Calculated properties

Formula, System, Functional, Remark, Transition level above valence band of amorphous La2O3 (+6/+2) [eV]
"near-interfacial V_O defect with one S atom added, a-La2O3 on a-SiO2", "in the amorphous La2O3, 1.8 Å away from interface 1", HSE06 hybrid DFT, one site in one model; the passivant doesn't stay bonded at the defect; the defect moves or rebonds away from this site; includes a wider rearrangement of the stack; an unsure charge correction; its depth differs with its charge; this method missed its lab check, 2.36